CsCl-type PdMn, substitutional Mo on the Mn site, sublattice concentration 1/16 by GGA-PBEsol (remark: not the ground state; doubtful) -> N(E) within ~0.4 eV of EF 0.647 states/eV per atom, spin polarization near the Fermi level -32.49 %, M_tot per cell 62.96 μ_B, largest single-site spin moment (m_max) 3.941 μ_B
Pt3Nb (No. 139), substitutional Pd on the Pt site (site 1 of 2), 16.7% Pd-doped by GGA-PBEsol -> N(E) within ~0.4 eV of EF 0.526 states/eV per atom
Ca2PtAl3 (P63/mmc), neutral B interstitial, 36-atom cell by r2SCAN+SOC -> N(E) within ~0.4 eV of EF 0.312 states/eV per atom
PtCaGe (No. 157) by r²SCAN -> N(E) within ~0.4 eV of EF 0.403 states/eV per atom
1T'-TaTe2 (No. 12) by TM -> N(E) within ~0.4 eV of EF 0.401 states/eV per atom
ordered LaNiGe0.5Si0.5 (No. 99), substitutional Ga on the Si site, sublattice concentration 1/4 by r2SCAN-L -> N(E) within ~0.4 eV of EF 0.813 states/eV per atom
Al5Ag (No. 156), neutral B at an interstitial site, 48-atom simulation cell by r²SCAN -> N(E) within ~0.4 eV of EF 0.341 states/eV per atom
CuCo2Ti2 (No. 127) by GGA-PBEsol -> N(E) within ~0.4 eV of EF 0.782 states/eV per atom, arithmetic mean of the Voigt and Reuss shear moduli 66.02 GPa, Young's modulus (Voigt–Reuss–Hill average) 176.2 GPa, elastic constant C11 247.0 GPa, elastic constant C12 147.0 GPa, elastic constant C13 134.3 GPa
AlPt7Ge2 (No. 139), substitutional Sb on the Ge site, sublattice concentration 1/6 by r²SCAN -> N(E) within ~0.4 eV of EF 0.384 states/eV per atom
SnNi4Sr2Sb3 (No. 115), neutral antisite Ni on the Sb sublattice (4-fold site), 30-atom simulation cell by r²SCAN -> N(E) within ~0.4 eV of EF 0.658 states/eV per atom
full-Heusler SnPd2Sc, substitutional Ta on the Sc site, sublattice concentration 1/8 by r2SCAN+SOC -> N(E) within ~0.4 eV of EF 0.431 states/eV per atom
FeZr10Sb5 (No. 5), substitutional Ti on the Zr site (6-fold site), sublattice concentration 1/20 by optPBE-vdW -> N(E) within ~0.4 eV of EF 0.862 states/eV per atom, spin polarization near the Fermi level 0.47 %, M_tot per cell 2.823 μ_B, largest single-site spin moment (m_max) 1.484 μ_B
ω-WB2, substitutional Co on the W site, sublattice concentration 1/16 by SOGGA11 -> N(E) within ~0.4 eV of EF 0.298 states/eV per atom
AgYMg2 (No. 44) by r2SCAN+SOC -> N(E) within ~0.4 eV of EF 0.535 states/eV per atom
Zr6FeBi2 (P31m) by HSE -> N(E) within ~0.4 eV of EF 0.662 states/eV per atom
Pt7Ba3B2 (No. 12) by r2SCAN+SOC -> N(E) within ~0.4 eV of EF 0.273 states/eV per atom
GaAu2La2 (No. 127), substitutional Y on the La site, sublattice concentration 1/12 by optPBE-vdW -> N(E) within ~0.4 eV of EF 0.738 states/eV per atom
Al4Ag6Y (No. 187) by mBEEF -> N(E) within ~0.4 eV of EF 0.327 states/eV per atom
Ge3Si7C2 (P3m1), neutral Si vacancy (site 7 of 7), 48-atom cell by GFN1-xTB (tight binding) -> N(E) within ~0.4 eV of EF 0.248 states/eV per atom
Ga2Co3Ge2 (No. 12) by GGA-PBEsol (remark: doubtful: it relaxed to a cell whose proportions differ from the given one's by over 8%) -> N(E) within ~0.4 eV of EF 0.564 states/eV per atom
Y8GeAs4S3 (No. 166), substitutional Sb on the As site (site 2 of 2), sublattice concentration 1/8 by r2SCAN+SOC -> N(E) within ~0.4 eV of EF 0.228 states/eV per atom
Sn2La5O12 (No. 12) by GGA-PBEsol -> N(E) within ~0.4 eV of EF 0.836 states/eV per atom
Sn3Pd3Mg2 (No. 193), substitutional Li on the Mg site, sublattice concentration 1/8 by rMS-RPBEl -> N(E) within ~0.4 eV of EF 0.338 states/eV per atom
Hf3Si2 (No. 127), substitutional Pd on the Si site, 6.25% Pd-doped by DFT-LDA -> N(E) within ~0.4 eV of EF 0.701 states/eV per atom